First-principles data

perovskite SrZrO3 with 1 Bi and 1 Na both substituting for Sr per 8 formula units, minimum-energy configuration among those sampled, fully optimized, P1 symmetry, a ≤ b ≤ c in pseudocubic notation, monodomain, clamped-cell response at 0 K
functional: r²SCAN+rVV10 with PBEsol's Born charges and ε∞
remark: not checked against measurements; functionals give different space groups; the cell is polar, so this may be a frozen ferroelectric's response; its force constants are noisier than usual
induced polarization at 1 MV/cm in the softer direction along the c axis: 3.66 μC cm⁻²
c-axis energy storage density (ESD) at 1 MV/cm for the softer polarity: 1.87 J/cm³

perovskite-type SrZrO3 in which sodium replaces 1 of the strontium atoms and fluorine replaces 1 of the oxygen atoms in 8 formula units, lowest-energy config. found, stress = 0, SG Pm, pseudocubic a ≤ b ≤ c, single domain, 0 K, const. strain
functional: r²SCAN+rVV10 with PBEsol's Born charges and ε∞
remark: not checked against measurements; the cell is polar, so this may be a frozen ferroelectric's response; its force constants are noisier than usual
induced polarization P_ind (1 MV/cm, E ∥ a, softer sense): 3.04 μC cm⁻²
stored energy density ∫E dP from 0 to 1 MV/cm along a, in the softer sense: 1.53 J/cm³